Computed values

1. tetragonal MnO$_2$ [P4$_2$nm, No. 102]: r2SCAN+rVV10 net magnetic moment μ 0.00 μB per atom
2. orthorhombic RuCa$_2$O$_4$ [Cmce, No. 64]: LDA net magnetic moment μ 0.13 μB per atom
3. Ni [Im-3m]: r²SCAN net magnetic moment μ 0.62 μB per atom; vs experimental value: Ni (bcc, Im-3m): saturation moment per atom 0.52 μB (film under 3.5 nm thick on GaAs(001))
4. YCr4Si2 [P42/mnm]: GGA-PBE net magnetic moment μ 0.00 μB per atom
5. MnFePtCo [P4mm], -4.5% uniaxial strain along [001]: GGA-PBE net magnetic moment μ 2.19 μB per atom
6. tetragonal NiCoGeSi [P4mm, No. 99], using the PtNiGeSi cell parameters: GGA-PBE net magnetic moment μ 0.09 μB per atom
7. orthorhombic VWSe$_4$ [Cmmm, No. 65]: GGA-PBE net magnetic moment μ 0.12 μB per atom
8. Ge$_2$MoCrTe$_6$, free-standing 2D crystal, uniaxially strained in-plane by +1%, normal to a shortest lattice vector: HSE net magnetic moment μ 0.60 μB per atom